DFT results

* Ta3In2Se6 [R32], (10-11) surface, 15.1 Å thick layer: vdW-DF3-opt1 mean density of states in a window of roughly ±0.2 eV centred on E_F 0.323 states/eV per atom
* Rh4Al [I4/m]: r2SCAN mean density of states in a window of roughly ±0.2 eV centred on E_F 0.943 states/eV per atom
* Zr3C2 [R-3m], (11-20) surface, 6.6 Å thick layer: r2SCAN+SOC mean density of states in a window of roughly ±0.2 eV centred on E_F 0.756 states/eV per atom
* ordered CoGe0.2Si0.8 [P4/m]: r2SCAN mean density of states in a window of roughly ±0.2 eV centred on E_F 0.617 states/eV per atom
* RuPt2 [I4/mmm], (001) surface, 17.5 Å thick layer: optB88-vdW mean density of states in a window of roughly ±0.2 eV centred on E_F 1.365 states/eV per atom
* TaO [Pm-3m], (110) surface, 9.9 Å thick layer: HISS mean density of states in a window of roughly ±0.2 eV centred on E_F 0.232 states/eV per atom
* NiAu4Zn3 [P4/mmm], (110) surface, 4.4 Å thick layer: SOGGA (remark: doubtful) mean density of states in a window of roughly ±0.2 eV centred on E_F 0.491 states/eV per atom
* Hf2ZrCN2 [Immm]: HSE06 mean density of states in a window of roughly ±0.2 eV centred on E_F 0.223 states/eV per atom
* PtNi5 [P4/mmm], (110) surface, 5.5 Å thick layer: r2SCAN+rVV10 mean density of states in a window of roughly ±0.2 eV centred on E_F 1.358 states/eV per atom, spin polarization near E_F -71.62 %, maximum site-projected spin moment 0.957 Bohr magnetons
* TiNiAl2 [P4/mmm], (110) surface, 8.0 Å film: PBEsol mean density of states in a window of roughly ±0.2 eV centred on E_F 0.724 states/eV per atom
* Mg2Ir3Sb, slab cut parallel to the (10-10) plane, about 8 Å thick, orientation given in the ordered crystal's axes, with zinc in place of the outermost magnesium: HSE06 mean density of states in a window of roughly ±0.2 eV centred on E_F 0.436 states/eV per atom
* Mn3Sb, slab cut parallel to the (111) plane, ca. 9 Å thick, outermost manganese exchanged for nickel: PBEsol mean density of states in a window of roughly ±0.2 eV centred on E_F 1.129 states/eV per atom, spin polarization near E_F -44.08 %, maximum site-projected spin moment 2.258 Bohr magnetons
* ordered Ba0.5Ca0.5Au [Fm-3m], (110) surface, 5.3 Å thick layer: PBEsol (remark: doubtful) mean density of states in a window of roughly ±0.2 eV centred on E_F 0.726 states/eV per atom
* NpPd2Ge2 [I4/mmm], (100) surface, 6.2 Å thick layer: r2SCAN mean density of states in a window of roughly ±0.2 eV centred on E_F 0.575 states/eV per atom, spin polarization near E_F 14.35 %, maximum site-projected spin moment 4.133 Bohr magnetons
* SrMgGaGe2 [I-4m2], (100) surface, 6.5 Å thick layer: HSE06 mean density of states in a window of roughly ±0.2 eV centred on E_F 0.341 states/eV per atom
* La2Rh2Au [P4/mbm], (100) surface, 3.7 Å thick layer: r2SCAN+D3(BJ) mean density of states in a window of roughly ±0.2 eV centred on E_F 0.632 states/eV per atom